Cu2ZnSn0.625Ge0.375S4 (Pmn2_1), randomly mixed alloy | r2SCAN | E_mix: 3.2 meV/atom | symmetric Margules parameter W: 0.110 eV per shared site | ρ_calc: 4.53 g cm⁻³ | relative volume of mixing ΔV_mix/V_Vegard: 0.0 %
AlN0.967Sb0.033 (P6_3mc), randomly mixed alloy | r2SCAN | E_mix: 103.8 meV/atom | symmetric Margules parameter W: 6.441 eV per shared site | ρ_calc: 3.42 g cm⁻³ | relative volume of mixing ΔV_mix/V_Vegard: -0.2 %
Ti0.5Zr1.5S (Pnnm), random alloy | r2SCAN | E_mix: 28.3 meV/atom | symmetric Margules parameter W: 0.227 eV per shared site | ρ_calc: 6.02 g cm⁻³ | relative volume of mixing ΔV_mix/V_Vegard: 0.8 %
Cr0.5Ni0.5Si (P2_13), randomly mixed alloy | r2SCAN | E_mix: -10.9 meV/atom | symmetric Margules parameter W: -0.087 eV per shared site | net spin magnetization: 0.13 μ_B/atom | ρ_calc: 5.98 g cm⁻³ | relative volume of mixing ΔV_mix/V_Vegard: -1.1 %